When Ba2AuAs [R3m] is calculated with PBEsol+SOC (remark: doubtful: it includes the strain energy of another functional's geometry), the formation energy is -0.81 eV atom⁻¹.

We ran HSE06 on InO₆V₃ [R3] and found that its formation energy is -2.45 eV atom⁻¹.

We ran PBEsol on CdCsF₆RbZn [F4̄3m] and found that its formation energy is -2.49 eV atom⁻¹.

When Au₆SbSn [Fm3̄m] is calculated with TPSS, the formation energy is -0.01 eV atom⁻¹.

We ran r2SCAN on Ga2Al2N3P [Cmm2] and found that its formation energy is -0.79 eV atom⁻¹.

We ran PET-MAD-S 1.6 (machine-learned potential) on KBeP [P-6m2] and found that its formation energy is -0.57 eV atom⁻¹.

When CsSr2O6I [R-3] is calculated with LDA, the formation energy is -2.02 eV atom⁻¹.

When Ag₂MgNi₃ [P3̄m1] is calculated with PET-OMat-S (machine-learned potential), the formation energy is 0.11 eV atom⁻¹.

We ran r²SCAN+D3(BJ)-ATM on LaLuSe3 [Pnma] and found that its formation energy is -2.25 eV atom⁻¹.

We ran LDA on TiRhP [F-43m] and found that its formation energy is -1.03 eV atom⁻¹.

We ran LDA on BeHgMg₂Te₆Zn₂ [C2] (remark: doubtful: it includes the strain energy of another functional's geometry) and found that its formation energy is -0.46 eV atom⁻¹.

When CSi₉ [R3m] is calculated with r2SCAN, the formation energy is 0.19 eV atom⁻¹.

When Cl₆INa [R3̄] is calculated with vdW-DF-C09, the formation energy is -1.04 eV atom⁻¹.

When Br₆F₃LuY₂ [C2/m] is calculated with SevenNet-l3i5+D3(BJ) (machine-learned potential), the formation energy is -2.79 eV atom⁻¹.

When Ba2CrNbS5O [I4mm] is calculated with HSE06 (remark: not the ground state; doubtful: it relaxed to a cell whose proportions differ from the given one's by over 8%), the formation energy is -1.70 eV atom⁻¹.

When Se₆TiZr₂ [C2/m] is calculated with MS-B86bl (remark: doubtful: it includes the strain energy of another functional's geometry), the formation energy is -1.24 eV atom⁻¹.

We ran PET-OMat-S (machine-learned potential) on Al₅As₂NP₂ [R3m] and found that its formation energy is -0.50 eV atom⁻¹.

When CN₂NbTa₅ [P3m1] is calculated with HSE06 (remark: doubtful: it includes the strain energy of another functional's geometry), the formation energy is -0.88 eV atom⁻¹.

We ran PBEsol on ZnAl2Te4 [P-42m] and found that its formation energy is -0.40 eV atom⁻¹.

We ran PBEsol on Ni₂Ti₃W [P4/mmm] and found that its formation energy is -0.26 eV atom⁻¹.

When Ba₂BrI₃O₈ [C2] is calculated with r2SCAN, the formation energy is -1.05 eV atom⁻¹.

We ran r2SCAN on arsenic pentasulfide [Fdd2] and found that its formation energy is -0.10 eV atom⁻¹. Experiment gives As2S5 (amorphous) a formation enthalpy of -146 kJ/mol (298.15 K).

We ran PBEsol on P2Se3 [P21/m] and found that its formation energy is -0.02 eV atom⁻¹.

We ran r2SCAN on FPtSr [R3̄m] and found that its formation energy is -2.46 eV atom⁻¹.